Computed values

With harmonic transition-state theory on rev-vdW-DF2, we obtain for the conversion of adsorbed WBr5 and adsorbed SiCl3 into adsorbed WBr4 and adsorbed SiBrCl3 on Si-terminated tetragonal WSi2(112) (remark: this method missed its lab check on barriers; the surface itself rearranges; further bonds break past the saddle) a log10 of the backward rate constant in s⁻¹ (300 °C, per site at unit coverages) of 9.1.
Calculations on the H-transfer step from adsorbed CH2C(CH)CH2 to the Ru(10-15) surface, CH2C(CH)CH2* → CH2C(C)CH2* + H* with harmonic transition-state theory on rev-vdW-DF2 (remark: this method missed its lab check on barriers) yield a log10 of the backward rate constant in s⁻¹ (300 °C, per site at unit coverages) of 5.9.
Calculations on the splitting of adsorbed MoOI4 into adsorbed MoI4 and one oxygen adatom on the silicon-terminated (10-11) plane of hexagonal MoSi2 with harmonic transition-state theory on r2SCAN+rVV10//rev-vdW-DF2 (remark: the same calculation in rev-vdW-DF2 missed its lab check on barriers; the surface itself rearranges; the saddle has no imaginary mode on a rigid slab; further bonds break past the saddle) yield a log10 of the backward rate constant in s⁻¹ (300 °C, per site at unit coverages) of 3.1.
Calculations on the conversion of surface-bound Al(CH3)3Cl and MoOCl2 into surface-bound Al(CH3)2Cl and MoO(CH3)Cl2 on Mo(110) with harmonic transition-state theory on r2SCAN+rVV10//rev-vdW-DF2 (remark: the same calculation in rev-vdW-DF2 missed its lab check on barriers; a bond is so stretched that an adsorbate may be little more than its pieces; close to its periodic image, so may depend on the cell's size; a lower path, on which other bonds change too, may exist; only an estimate, as no saddle converged) yield a log10 of the backward rate constant in s⁻¹ (300 °C, per site at unit coverages) of 4.3.
With harmonic transition-state theory on r2SCAN+rVV10//rev-vdW-DF2, we obtain for the reaction W((CH3)3CN)2* + O* → W(CH3C(CH2)(CH3)N)((CH3)3CN)* + OH* on W(110) (remark: the same calculation in rev-vdW-DF2 missed its lab check on barriers; a ligand is bound by another atom than usual) a log10 of the backward rate constant in s⁻¹ (300 °C, per site at unit coverages) of 4.4.
Calculations on the CHC* → CH* + C* step on the Al-terminated (001) facet of θ-CuAl2 with harmonic transition-state theory on rev-vdW-DF2 (remark: this method missed its lab check on barriers) yield a log10 of the backward rate constant in s⁻¹ (300 °C, per site at unit coverages) of 0.1.
Calculations on the surface reaction HI* + O* → OH* + I* on the Rh(111) surface with harmonic transition-state theory on rev-vdW-DF2 (remark: this method missed its lab check on barriers) yield a log10 of the backward rate constant in s⁻¹ (300 °C, per site at unit coverages) of -0.7.
Calculations on the reaction Co(CO)* → Co* + CO* on Al/Co-terminated CoAl(110) with harmonic transition-state theory on RPBE//rev-vdW-DF2 (remark: may include the slab's own magnetism; the program warned about an electronic state) yield a log10 of the backward rate constant in s⁻¹ (300 °C, per site at unit coverages) of 6.6.
Calculations on the reaction TiF4* + SiCl3* → TiF3* + SiCl3F* on Si-terminated C49-TiSi2(021) (axes a < c < b) with harmonic transition-state theory on RPBE//rev-vdW-DF2 (remark: the surface itself rearranges; the saddle is only one stage's, and another may be higher; DFT didn't follow the whole path) yield a log10 of the backward rate constant in s⁻¹ (300 °C, per site at unit coverages) of 3.5.
With harmonic transition-state theory on optB88-vdW//rev-vdW-DF2, we obtain for SiH3OC(CH3)(CHC(CH3)(O))_ad → acac_ad + SiH3_ad on RuSi(110) (CsCl prototype, Ru/Si termination) (acac: acetylacetonate) (remark: the same calculation in rev-vdW-DF2 missed its lab check on barriers; it probably has a faster way to split) a log10 of the backward rate constant in s⁻¹ (300 °C, per site at unit coverages) of 6.2 and a log10 of the reaction probability per collision from the gas (300 °C) of 0.0.